Computed values

[TPSSh] monoclinic CdCu₂S₂Se₂Si (space group C2, monoclinic): calculated band gap = 1.55 eV
[r2SCAN+D3(BJ)-ATM] Sr2PdPtBi2 (space group Pc): energy of formation = -0.84 eV per atom